Computed values

r2SCAN meta-GGA predicts that Hf1 Pd4 Ti1 (P4₂/mmc) has a ΔEf of -0.75 eV atom⁻¹. DFT-LDA gives Mg2 N4 Ta1 Zr1 (Imma) (ordered Imma structure with 62% unlike-atom pairs) (remark: doubtful: it includes the strain energy of another functional's geometry) a ΔEf of -1.79 eV atom⁻¹. r2SCAN meta-GGA predicts that SnZn4O5 (Immm) has a ΔEf of -1.30 eV atom⁻¹. BEEF-vdW predicts that Mo2 S3 Se3 V1 (Cm) (remark: doubtful: it includes the strain energy of another functional's geometry) has a ΔEf of -0.75 eV atom⁻¹. DFT-LDA predicts that B1 Co2 Ta1 (P2₁/c) (remark: doubtful: it includes the strain energy of another functional's geometry) has a ΔEf of -0.58 eV atom⁻¹. AM05 predicts that O5 Sr4 Zn1 (I4) (remark: doubtful: it includes the strain energy of another functional's geometry) has a ΔEf of -2.48 eV atom⁻¹. r2SCAN meta-GGA gives Sr2Cu2MgO2Se2 (I4/mmm) a ΔEf of -1.90 eV atom⁻¹. DFT (PBEsol) predicts that As1 La4 Pb1 Te2 (P2/m) has a ΔEf of -1.36 eV atom⁻¹.